AM05 gives trigonal BaMg2P2 in P-3m1, #164 (-1.2% (10-10) biaxial strain) a theoretical Eg of 1.09 eV.